Calculated properties

Crystal & System & Theory & Remark & Result \\
\hline
gaseous WOCl4(thf) & name: tetrachlorooxo(tetrahydrofuran)tungsten & G0W0@ωB97X-D3(BJ)//ωB97X-D3(BJ) & not checked against measurements & ionization energy of occupied level 19, counted from the highest, degenerate levels grouped 18.0 eV; ionization energy of occupied level 20, counted from the highest, degenerate levels grouped 18.0 eV; ionization energy of occupied level 21, counted from the highest, degenerate levels grouped 20.6 eV; ionization energy of occupied level 22, counted from the highest, degenerate levels grouped 20.6 eV; ionization energy of occupied level 23, counted from the highest, degenerate levels grouped 24.6 eV; ionization energy of occupied level 24, counted from the highest, degenerate levels grouped 24.6 eV \\
gaseous GeMeF2 & name: difluoro(methyl)germanium & G0W0@ωB97X-D3(BJ)//ωB97X-D3(BJ) & not checked against measurements & ionization energy of occupied level 19, counted from the highest, degenerate levels grouped 36.3 eV \\
gaseous Ru(C6H6)(C4H6) & name: (benzene)(butadiene)ruthenium & G0W0@ωB97X-D3(BJ)//ωB97X-D3(BJ) & not checked against measurements & ionization energy of occupied level 19, counted from the highest, degenerate levels grouped 17.9 eV; ionization energy of occupied level 20, counted from the highest, degenerate levels grouped 19.8 eV; ionization energy of occupied level 21, counted from the highest, degenerate levels grouped 20.0 eV; ionization energy of occupied level 22, counted from the highest, degenerate levels grouped 22.0 eV; ionization energy of occupied level 23, counted from the highest, degenerate levels grouped 24.1 eV; ionization energy of occupied level 24, counted from the highest, degenerate levels grouped 24.8 eV \\
gaseous Ge(dmae)2 & name: bis(2-dimethylaminoethoxo)germanium & G0W0@ωB97X-D3(BJ)//ωB97X-D3(BJ) & - & ionization energy of occupied level 19, counted from the highest, degenerate levels grouped 19.0 eV \\
gaseous AlMe(NiPr2) & name: (diisopropylamido)(methyl)aluminium & G0W0@ωB97X-D3(BJ)//ωB97X-D3(BJ) & not checked against measurements & ionization energy of occupied level 19, counted from the highest, degenerate levels grouped 19.7 eV; ionization energy of occupied level 20, counted from the highest, degenerate levels grouped 21.7 eV; ionization energy of occupied level 21, counted from the highest, degenerate levels grouped 22.2 eV; ionization energy of occupied level 22, counted from the highest, degenerate levels grouped 23.0 eV; ionization energy of occupied level 23, counted from the highest, degenerate levels grouped 24.8 eV; ionization energy of occupied level 24, counted from the highest, degenerate levels grouped 27.2 eV \\
gaseous Cu(NH2)(acac) & name: (acetylacetonato)(amido)copper & G0W0@ωB97X-D3(BJ)//ωB97X-D3(BJ) & not checked against measurements & ionization energy of occupied level 19, counted from the highest, degenerate levels grouped 13.2 eV; ionization energy of occupied level 20, counted from the highest, degenerate levels grouped 13.5 eV; ionization energy of occupied level 21, counted from the highest, degenerate levels grouped 13.7 eV; ionization energy of occupied level 22, counted from the highest, degenerate levels grouped 14.0 eV; ionization energy of occupied level 23, counted from the highest, degenerate levels grouped 14.1 eV; ionization energy of occupied level 24, counted from the highest, degenerate levels grouped 14.2 eV \\
gaseous PtF4 & name: platinum tetrafluoride & G0W0@ωB97X-D3(BJ)//ωB97X-D3(BJ) & not checked against measurements & ionization energy of occupied level 19, counted from the highest, degenerate levels grouped 19.6 eV; ionization energy of occupied level 20, counted from the highest, degenerate levels grouped 19.9 eV; ionization energy of occupied level 21, counted from the highest, degenerate levels grouped 20.3 eV; ionization energy of occupied level 22, counted from the highest, degenerate levels grouped 36.3 eV; ionization energy of occupied level 23, counted from the highest, degenerate levels grouped 37.0 eV; ionization energy of occupied level 24, counted from the highest, degenerate levels grouped 37.8 eV \\
gaseous Mo(dmae) & name: (2-dimethylaminoethoxo)molybdenum & G0W0@ωB97X-D3(BJ)//ωB97X-D3(BJ) & not checked against measurements & ionization energy of occupied level 19, counted from the highest, degenerate levels grouped 19.5 eV; ionization energy of occupied level 20, counted from the highest, degenerate levels grouped 21.2 eV; ionization energy of occupied level 21, counted from the highest, degenerate levels grouped 23.6 eV; ionization energy of occupied level 22, counted from the highest, degenerate levels grouped 23.9 eV; ionization energy of occupied level 23, counted from the highest, degenerate levels grouped 28.9 eV; ionization energy of occupied level 24, counted from the highest, degenerate levels grouped 29.6 eV \\